First-principles data

Compound, System, Theory, Remark, Lattice thermal conductivity at 300 K for a defect concentration of 1 × 10²¹ cm⁻³ [W m-1 K-1]
diamond (carbon), "substitutional S impurity (S_C), charge state +1, 1 unpaired electron, free-carrier scattering neglected", PBEsol (partly with r2SCAN force constants) + T-matrix and Boltzmann transport, "the same calculation in r2SCAN missed its lab check on dopants that give free carriers; leaves out scattering by the defect's spin or reorientation; rough, as it's largely extrapolated to long waves; from a small supercell, whose images affect the defect strongly; the force constants are rough", 171